Simulation summary

[r2SCAN] TiS (titanium monosulfide) [P6_3/mmc, #194]: one-dimensional rms displacement of Ti atoms at 0 K = 0.043 Å, one-dimensional rms displacement of S atoms at 0 K = 0.044 Å
[r2SCAN+U] scandium vanadium oxide Sc4V2O9 [P-3c1, #165]: mean atomic volume = 11.2 Å³/atom
[r2SCAN] Sr2CuInO3S [P4/nmm, #129]: average electronic dielectric constant = 4.93
[r2SCAN with spin–orbit coupling] ordered In0.5Al0.5P [P-4m2, #115], holes: peak τ-scaled power factor σS²/τ at 300 K = 11 ×10¹⁰ W/(m K² s), peak τ-scaled power factor σS²/τ at 600 K = 40 ×10¹⁰ W/(m K² s), peak τ-scaled power factor σS²/τ at 900 K = 78 ×10¹⁰ W/(m K² s)
[HSE06 with spin–orbit coupling] Sr3B2N4 [Pm-3m, #221], holes: peak τ-scaled power factor σS²/τ at 300 K = 10 ×10¹⁰ W/(m K² s), peak τ-scaled power factor σS²/τ at 600 K = 25 ×10¹⁰ W/(m K² s), peak τ-scaled power factor σS²/τ at 900 K = 35 ×10¹⁰ W/(m K² s)
[r2SCAN] NaBa4B3N6 [Im-3m, #229]: one-dimensional rms displacement of Na atoms at 0 K = 0.068 Å, one-dimensional rms displacement of Ba atoms at 0 K = 0.041 Å, one-dimensional rms displacement of B atoms at 0 K = 0.062 Å, one-dimensional rms displacement of N atoms at 0 K = 0.069 Å
[r2SCAN with spin–orbit coupling] 15R-zinc sulfide [R3m, #160], electrons: Seebeck coefficient S at T = 600 K and doping concentration 1e+20 cm⁻³ = -60 μV K⁻¹
[r2SCAN+rVV10] RbCaAs [P4/nmm]: one-dimensional rms displacement of Rb atoms at 0 K = 0.061 Å, one-dimensional rms displacement of Ca atoms at 0 K = 0.053 Å, one-dimensional rms displacement of As atoms at 0 K = 0.048 Å
[r2SCAN] stannite Cu2HgSnSe4 [I-42m] (remark: may be too low, without LO-TO splitting): high-frequency edge of the phonon DOS = 234 cm⁻¹
[HSE06 with spin–orbit coupling] silver cadmium gallium sulfide AgCd2GaS4 [I-42m, #121], holes: peak τ-scaled power factor σS²/τ at 300 K = 16 ×10¹⁰ W/(m K² s), peak τ-scaled power factor σS²/τ at 600 K = 39 ×10¹⁰ W/(m K² s), peak τ-scaled power factor σS²/τ at 900 K = 53 ×10¹⁰ W/(m K² s)
[r2SCAN+rVV10] Se2S [C2, #5], T = 600 K: phonon thermal conductivity along the a axis = 0.46 W/m·K, κ_lat (b axis) = 0.36 W/m·K, κ_L,c = 1.8 W/m·K
[r2SCAN] thulium zinc sulfide Tm2ZnS4 [Pnma, #62], T = 600 K: cubic anharmonic force as a percentage of the harmonic force at classical thermal displacements = 28, four-phonon scattering as a percentage of all scattering of heat-carrying phonons = 13, coherence contribution to lattice thermal conductivity in percent = 10
[r2SCAN+rVV10] barium tin sulfide BaSn3S6 [P2_1/m, #11]: high-frequency edge of the phonon DOS = 342 cm⁻¹, centroid of the phonon DOS = 174 cm⁻¹, Debye temperature Θ_D based on the mean phonon frequency ⟨ω⟩ = 335 K, largest gap in the phonon spectrum = 0 cm⁻¹, zero-point energy (ZPE) = 32.5 meV per atom, specific heat at constant volume at 298 K = 0.339 J/(g K)
[r2SCAN+U and HSE06] inverse spinel nickel aluminate [P4_122, #91]: position of the strongest infrared absorption band = 473 cm⁻¹, absolute infrared intensity of the most intense band = 897 km/mol, sum of IR intensities = 4891 km/mol, highest longitudinal-optic (LO) polar mode frequency = 855 cm⁻¹
[r2SCAN+U] CrVMo2O6 [R3], at 600 K: phonon thermal conductivity along the a axis = 11 W/m·K, κ_lat (b axis) = 11 W/m·K, κ_L,c = 12 W/m·K
[r2SCAN] BaAs2O6 [C2/c, #15]: specific heat at constant volume at 298 K = 0.423 J/(g K)